Na3Hg (P63/mmc): theory against experiment

Density
- experiment: 3.56 g/cm³ (α, Na3As type, 307 K, X-ray density from lattice parameters)
- calculated, r2SCAN meta-GGA: 3.98 g/cm³
- calculated, r²SCAN+rVV10: 3.8 g/cm³